Calculated properties

When the (100) orthorhombic Ge<sub>3</sub>Si<sub>2</sub>C surface (Imm2) (5.4 Å film) is calculated with DFT-PBEsol, the calculated band gap is 0.00 eV. We ran HSE06@PBE on the (001) alpha-cristobalite silica surface (P4<sub>1</sub>2<sub>1</sub>2) (8.8 Å film) and found that its calculated band gap is 5.56 eV. Experiment gives bulk SiO2 (α-quartz, P3121) a band gap of 8.9 eV. When the (100) orthorhombic ScVSi<sub>2</sub> surface (Pmn2<sub>1</sub>) (5.4 Å film) is calculated with optB88-vdW, the calculated band gap is 0.00 eV. When the (110) tetragonal K<sub>2</sub>Zn<sub>6</sub>O<sub>7</sub> surface (P4<sub>2</sub>/mnm) (7.7 Å film) is calculated with DFT-r2SCAN (remark: doubtful: the gap is so narrow that the bands may be crossed or inverted), the calculated band gap is 0.06 eV. We ran DFT-HSE06 on the (110) face of aluminum arsenide (AlAs) (8.0 Å film) and found that its calculated band gap is 1.81 eV. In experiments on bulk AlAs (zinc blende, F-43m), the band gap is 2.2 eV (300 K). We ran DFT (LDA) on a freestanding sheet of GeBiSbTe4 (P21/m) (2 layers) and found that its calculated band gap is 0.47 eV. In the lab, bulk GeBiSbTe4 (trigonal, R-3m) shows a band gap of 0.2 eV. When the (100) orthorhombic HfTiC surface (Cmmm) (7.1 Å film) is calculated with DFT-PBE, the calculated band gap is 0.00 eV. When the (001) B1 silver chloride surface (5.4 Å film) is calculated with DFT-r2SCAN, the calculated band gap is 1.88 eV. As measured, bulk AgCl (NaCl structure, Fm-3m) has a band gap of 3.25 eV (indirect, at low temperature).